Computed values

crystal  space group  case  method  remark  result
VAl₂LiN₄  Pmn2₁  -  r²SCAN  -  net magnetic moment μ 0.0 μ_B/atom
GaHgF₄  P1̄  -  r²SCAN  -  volumetric mass density 6.36 g cm⁻³; energy above the convex hull of competing phases 36 meV atom⁻¹; crystal binding energy relative to isolated atoms 3.49 eV per atom
demicheleite-(I) (BiSI)  Pnma  -  r2SCAN+rVV10  -  wavenumber of the softest optical phonon 21 cm⁻¹; highest Γ-point phonon frequency including LO–TO splitting 315 cm⁻¹
TlBa2AgTe4  I-42m  -  r²SCAN  -  electronic dielectric constant 10.04; wavenumber of the lowest optical phonon at the Γ point 34 cm⁻¹; highest Γ-point phonon frequency including LO–TO splitting 150 cm⁻¹; average Tl BEC 3.13 e; largest principal refractive index 3.42
Cd₂Pd₅Ti  I4/mmm  -  r²SCAN  -  formation energy per atom -0.5 eV per atom
PrLi₂IBr₂  R3m  -  r2SCAN+rVV10  4f levels left out  theoretical Eg (direct) 0.68 eV
BaLi₂GeO₄  I4̄2m  -  HSE  -  volume 13 A^3/atom
Zr₂Cs₂O₅  C2/m  -  r2SCAN+rVV10  -  volume 20 A^3/atom
Nb₂OCl₇  Cm  -  r2SCAN+D4  -  theoretical VBM–CBM gap 1.4 eV
AlAuSe₂  I4̄2d  -  r²SCAN  -  net magnetic moment μ 0.0 μ_B/atom
GeB₂O₅  C222₁  -  r²SCAN  -  volume 13 A^3/atom
SbPSO₇  P1  element: Sb  r2SCAN, calibrated  -  IS (121Sb) -7.77 mm/s